First-principles data

Task: estimate the DFT (PBEsol) result for La/Al co-doped SrTiO3 perovskite (1 La replacing Sr and 1 Al replacing Ti per 4 f.u.) (lowest-energy configuration found, (001) film under +3% biaxial strain, space group P1, pseudocubic axes with a ≤ b) (remark: the same calculation in r2SCAN+rVV10 missed its lab check; for one orientation of the dopants; the cell is polar, so this may be a frozen ferroelectric's response; r2SCAN+rVV10 missed a lab check of how strain shifts anatase's soft mode; omits the quantum motion that keeps real SrTiO3 non-polar).
Answer: soft phonon frequency for polarization along a 117 cm-1, soft-mode frequency along the b axis 44 cm-1, wavenumber of the soft transverse optical phonon polarised along c 130 cm-1, soft-mode share of the a-axis lattice permittivity 0.10, Δε_soft/ε_ion along b 0.39 and soft-mode fraction of the ionic dielectric constant along c 0.17

Q: What does HISS give for a germanium dangling bond back-bonded to three germanium atoms near the interface of GeO2 with Ge(001) (1.4 Å deep in Ge, measured from interface 2) (remark: one site in one model; shallow levels aren't counted)?
A: The charge state of lowest formation energy with EF at the germanium valence band edge is 0.00 e and the q(EF = EC), Ge is -1 e.

Task: estimate the RPA+rSE@PBEsol//r2SCAN+rVV10 result for EtSH adsorbed on β-Si3N4(0001) with 6.0 OH and 6.0 NH per nm² (coverage 0.67 per nm², intact) (remark: not checked against measurements; the surface is metastable, as it has a lower form).
Answer: adsorption energy, defined as E(adsorbate/surface) − E(surface) − E(free adsorbate) -0.48 eV

Task: estimate the RPBE + transition-state theory with r2SCAN vibrations result for orthorhombic Al-Ti compound Al2Ti (Cmmm) (stoichiometric composition, lattice parameter a smaller than b) (remark: the same calculation in r2SCAN missed its lab check on diffusion in compounds; a lower path may exist).
Answer: diffusion activation energy Q of Al along [100] for net transport, not tracer diffusion, at 300 °C 2.57 eV, lg D of Al parallel to a at 100 °C, mass-transport diffusivity rather than tracer diffusivity, D in cm² s⁻¹ -36.2, lg D of Al parallel to a at 300 °C, mass-transport diffusivity rather than tracer diffusivity, D in cm² s⁻¹ -24.1 and lg D of Al parallel to a at 400 °C, mass-transport diffusivity rather than tracer diffusivity, D in cm² s⁻¹ -20.7

Q: What does PBEsol + spin-orbit coupling + Landauer transport give for the Σ3 (331)/(5 5 11)[1-10] asymmetric tilt grain boundary in fcc Ir (remark: the same calculation in r2SCAN missed its lab check)?
A: The resistance–area product (RA) is 0.293 fΩ m², the mean reflection coefficient for electrons arriving from the (331) grain is 35.6 %, the mean reflection coefficient for electrons arriving from the (5 5 11) grain is 36.1 % and the Landauer conductance per unit area is 1.222 ×10¹⁵ S/m².

Q: What does r2SCAN-D4//ωB97X-D3(BJ) give for the gas-phase dissociative electron attachment e⁻ + GeH2F2 → GeH2F + F⁻ (remark: not checked against measurements)?
A: The Eth (thermochemical, 0 K) is 2.16 eV.

Q: What does HSE06-D3//r2SCAN+rVV10 give for acetylacetone (enol) adsorbed on bare hexagonal La2O3(0001) (coverage 0.83 per nm², reacted: split into C5H7O2 (on La) and H (on O), 1 O-H bond opened) (remark: other products may be lower)?
A: The reaction energy for chemisorption from the gas, with reaction at the surface (negative = exothermic) is -2.05 eV.

Task: estimate the CCSD(T)//ωB97X-D3(BJ) result for gaseous GaEtCl2 (name: dichloro(ethyl)gallium) (remark: not checked against measurements).
Answer: adiabatic IP 9.81 eV, adiabatic electron affinity (EA_a) 1.13 eV and vertical detachment energy of the anion 2.32 eV

Q: What does LAK ΔSCF on r2SCAN geometries give for a Ga atom (neighbours O at 1.82, 1.90, 1.99, 2.00 and 2.01 Å; nearest metal Ga at 2.89 Å; 2.43 Å from the defect) at interstitial H (charge +1; as a hydroxyl; nearest metals Ga at 2.4 Å, Ga at 2.5 Å, Ga at 2.6 Å, Ga at 2.6 Å and Ga at 2.7 Å) in am-Ga2O3 (remark: not checked against measurements; a learned potential made the glass; without the cell's charged background, about 0.2 eV higher per unit of positive charge)?
A: The Ga 2p chemical shift in binding energy, referenced to the average of all Ga sites in the defect-free film is 0.42 eV.

Task: estimate the LC-ωPBE-D3(BJ)/SMD//B3LYP-D4 result for the aqueous cleavage of the In-O bond of In(OH)F(H2O)-OIn(OH)2(H2O) (a cluster model of In2O3) by HF with H3O⁺ (3 further explicit waters, etchant at 1 mol/L, its parts already together, a path on which the metal first binds the new group) (remark: this method missed its lab check; includes the metal's uptake of water; the metal may hold too few waters; forms with a further bridge, which can be much lower, were left out).
Answer: Gibbs energy change ΔG for forming the prereaction complex from the separated reactants at 25 °C -100.1 kJ mol⁻¹, relative Gibbs energy of TS1 (In-F formation, 25 °C, separated reactants taken as zero) -84.5 kJ mol⁻¹, Gibbs free energy of the intermediate (bond intact, new non-water ligand on the metal) relative to the separated reactants at 25 °C -126.3 kJ mol⁻¹, Gibbs free energy of TS2 (In–O bond cleavage) relative to the separated reactants at 25 °C -81.3 kJ mol⁻¹ and Gibbs free energy change from the separated reactants to the product complex at 25 °C -91.6 kJ mol⁻¹

Q: What does r2SCAN-D4/SMD//B3LYP-D4 give for the aqueous cleavage of the Si-O bond of Si(OH)3-OSi(OH)3 (a cluster model of SiO2) by acid hydrolysis with H3O⁺ (no further explicit waters, etchant at 1 mol/L, associative path) (remark: this method missed its lab check; with so few waters the separated reactants lie too high, so the etchant seems too reactive)?
A: The Gibbs energy change ΔG for forming the prereaction complex from the separated reactants at 25 °C is -23.1 kJ mol⁻¹, the relative Gibbs energy of TS1 (Si-O formation, 25 °C, separated reactants taken as zero) is 72.8 kJ mol⁻¹, the free energy ΔG of the reaction intermediate referenced to infinitely separated reactants (adduct, 25 °C) is 50.4 kJ mol⁻¹, the Gibbs free energy of TS2 (Si–O bond cleavage) relative to the separated reactants at 25 °C is 59.6 kJ mol⁻¹ and the Gibbs free energy change from the separated reactants to the product complex at 25 °C is 21.1 kJ mol⁻¹.

Task: estimate the ωB97M-V//r2SCAN+rVV10 result for H2 adsorbed on the clean anatase TiO2(101) surface (undissociated, 0.86 molecules/nm²).
Answer: adsorption energy, defined as E(adsorbate/surface) − E(surface) − E(free adsorbate) -0.17 eV

Task: estimate the r2SCAN+rVV10 result for the reaction Hf(NMe2)4 → C8H23HfN4* + H* (by C-H scission; Hf(NMe2)4 = tetrakis(dimethylamido)hafnium) on bare W(110) (1.13 nm² cell).
Answer: C–H separation at the saddle point for the bond that breaks 1.48 angstrom, lower bound for the imaginary normal-mode frequency of the first-order saddle point 1117 cm-1 and ZPE(TS) − ZPE(separated reactants) -0.11 eV

Q: What does LAK give for hexagonal Ca-Pd compound CaPd5 (P6/mmm) (remark: not checked against measurements)?
A: The spin-summed Fermi surface area is 30.9 Å⁻², the vF (Fermi-surface average) is 4.89 ×10⁵ m/s and the DOS at EF is 0.889 states/(eV atom).

Task: estimate the DFT (r2SCAN) result for B on Si's site next to interstitial O in diamond cubic Si (Fd-3m) (charge -1, C1 but nearly Cs symmetry, local vibrational mode: the highest of 5, an asymmetric Si-O-Si stretch).
Answer: change in harmonic vibrational frequency upon ¹⁸O labeling of the ¹⁶O atom of the defect -52.9 cm-1

Q: What does PBE0-D3(BJ)//ωB97X-D3(BJ) give for the gas-phase ion-pair formation e⁻ + SnH2(SiH3) → SnH2⁺ (as loosely held pieces) + SiH3⁻ + e⁻ (remark: not checked against measurements)?
A: The Eth (thermochemical, 0 K) is 8.23 eV.

Q: What does r2SCAN+rVV10//rev-vdW-DF2 give for Ni(acac)2 adsorbed on Ni/Si-terminated NiSi(111) precovered with 2.6 Si per nm² (1.54 nm² cell, acac: acetylacetonate) (remark: the same calculation in rev-vdW-DF2 missed its lab check on clean surfaces)?
A: The energy of adsorption (negative = exothermic) is -2.38 eV.

Q: What does r2SCAN+rVV10 give for a 5-atom Pd cluster on Ta(110) (lowest form found, unreacted with the surface) (remark: this method missed its lab check; this method wrongly makes the bulk metal magnetic)?
A: The per-atom energy with the bulk metal as zero is -1.08 eV.

Task: estimate the optB88-vdW//PBE0-D3(BJ) result for the gas-phase reaction Al(CH3)BrCl → AlCl + CH3Br (remark: the same calculation in ωB97M-V missed its lab check on main-group barriers).
Answer: activation enthalpy at 298 K (one step) 362.0 kJ mol⁻¹

Q: What does RPBE on r2SCAN geometries give for Cu substituting for Ru at the (111) coherent twin boundary in cubic Ru (Fm-3m) (remark: not checked against measurements; the reference site may not be converged)?
A: The segregation energy at the site closest to the fault plane (negative = bound) is 0.116 eV and the segregation energy at the lowest-energy site near the fault (negative = bound) is -0.077 eV.

Task: estimate the DFT (r2SCAN) result for an O atom (bonded to 2 Ga and 2 Zn; 3.03 Å from the defect) at an O vacancy holding one H (charge -1; as H on metal; the missing O was bonded to 2 Ga and 1 Zn; nearest metals Ga at 1.6 Å, Ga at 1.7 Å, Zn at 2.1 Å, Zn at 2.6 Å and Zn at 3.5 Å) in amorphous Ga-Zn mixed oxide with a molar Ga-to-Zn ratio of 1:2 (remark: not checked against measurements; a learned potential made the glass; metals trap two of the electrons, and in HSE06 such forms are almost never as stable as charge +1; without the cell's charged background, about 0.2 eV higher per unit of positive charge; with the core hole its sign may differ).
Answer: O 1s XPS binding energy shift (initial-state approximation) referenced to the mean of all O sites in the defect-free film 0.35 eV and change in the atom's initial-state O 1s binding energy on introducing the defect 0.10 eV

Task: estimate the rev-vdW-DF2 result for O2* → 2 O* on Pt(111) (remark: not checked against measurements).
Answer: ΔrE for separately adsorbed species -1.83 eV

Task: estimate the r2SCAN ΔSCF on HSE06 geometries result for an O atom (bonded to 2 Si at 1.60 Å with an angle of 156°; 2.9 Å from the defect's centre; 4.6 Å into the amorphous SiO2 from the interface) at an O dangling bond (backed by one Si) with F in place of the O (charge 0; 5.4 Å into the amorphous SiO2 from the interface) in a stack of SiO2 on Si(001) (model 3) (remark: atoms' shifts narrowly missed their lab check; one small model of the interface).
Answer: O 1s core-level shift relative to the same atom in the defect-free structure -0.37 eV

Q: What does ωB97M-V//ωB97X-D3(BJ) give for gaseous YHEt (name: ethylhydridoyttrium) (remark: not checked against measurements)?
A: The IP_ad (cation rearranges during geometry optimization) is 5.46 eV.

Q: What does TASK give for an O vacancy near the interface of SiO2 on the polar faces of 4H-SiC (5.0 Å into the amorphous SiO2 from interface 1, the Si face, (0001), of 4H-SiC against SiO2, at a site bonded to 2 Si) (remark: one site in one model; one charge is only metastable; the same calculation in HSE06 missed its lab check)?
A: The Fermi level above the 4H-SiC VBM at which charge states +2 and +1 have equal formation energy is -0.63 eV, the Fermi level above the 4H-SiC VBM at which charge states +2 and 0 have equal formation energy is -0.85 eV and the Fermi level above the 4H-SiC VBM at which charge states +1 and 0 have equal formation energy is -1.08 eV.

Task: estimate the r2SCAN on r2SCAN+rVV10 geometries result for an O atom (bonded to C and Si, and to Hf of the surface; one of 2 alike) of intact adsorbed Si(nPr)(OMe)3 on hydroxylated monoclinic HfO2(-111) surface (2.3 terminal OH/nm², 2.3 bridging OH/nm²) (surface concentration Γ = 0.76 nm⁻²).
Answer: Bader effective charge of oxygen in the ground state -1.36 e, Bader charge on O in the core-hole state, including the charge of the hole -0.80 e and screening electrons gained by the adsorbate with the core hole (Bader count, which overstates charge transfer) 0.18

Q: What does r2SCAN+rVV10 give for the Pt(111)/wz-Al0.67Sc0.33N(0001)/Pt(111) heterostructure under short-circuit conditions (8 cation planes thick, ordered alloy with zigzag chains of the rarer cation, fcc Pt strained to fit the film, abrupt single-domain model, with Mg in place of all the outermost cations at its top interface, polarized away from the top interface) (remark: not checked against measurements)?
A: The zero-field Pz of the mid-film structure (layered hexagonal reference) is 105.8 μC/cm², the electric displacement D at the film center is 105.6 μC/cm², the strain normal to the interface at the film's mid-thickness, taking bulk with the same in-plane lattice as zero is 0.0 % and the bulk ⟨Δz⟩ (mean out-of-plane polar cation–anion offset) is 0.50 angstrom.

Q: What does r2SCAN+rVV10 give for cation-anion co-doped bulk AlN in the graphite-like hexagonal phase (sheets held planar, Mg replacing 2.08% of cations and O replacing 2.08% of anions) (no applied stress, one SQS realization with cell contents Al47MgN47O)?
A: The effective coordination number (ECN) of O is 4.2 and the mean bond length at O sites is 1.961 angstrom.

Q: What does ωB97M-V//ωB97X-D3(BJ) give for the process HfH2Cl(g) + e⁻ → HfHCl(g) + H⁺(g) + 2e⁻ (remark: not checked against measurements; spin-contaminated)?
A: The Eth (thermochemical, 0 K) is 16.55 eV.

Q: What does HSE06 + Boltzmann transport with a constant mean free path give for LaRh3 (R-3m) (r2SCAN structure) (remark: the same calculation in r2SCAN missed its lab check)?
A: The ordinary Hall coefficient for B ∥ a and ωcτ ≪ 1 at 295 K (RH < 0 for electrons) is 0.388 ×10⁻¹⁰ m³/C, the normal Hall coefficient at 295 K in a weak magnetic field parallel to c (negative for n-type conduction) is 1.11 ×10⁻¹⁰ m³/C and the direction-averaged initial slope dρ_H/dB of the ordinary Hall resistivity at 295 K (negative if electron-like) is 0.627 ×10⁻¹⁰ m³/C.

Q: What does ωB97M-V//ωB97X-D3(BJ) give for the gas-phase dissociative ionization e⁻ + GeCl3(dmae) → GeCl2(dmae) + Cl⁺ + 2 e⁻ (dmae: 2-dimethylaminoethoxo) (remark: not checked against measurements)?
A: The Eth (thermochemical, 0 K) is 16.56 eV.

Task: estimate the r2SCAN+rVV10 result for polar orthorhombic (Pca21) Hf0.5Zr0.5O2 with Ti on 6.25% of the cation sites ((111) film at -2% biaxial strain, one quasi-random Hf15Zr15Ti2O64 cell, uniform polarization reversal with oxygen crossing the cation planes, through Pbcm) (remark: this method missed its lab check; real films switch at far lower fields).
Answer: intrinsic coercive field from max. dE/dP along the path, forward switching 14.0 MV/cm and ideal coercive field from the steepest point of the switching energy profile, backward 13.8 MV/cm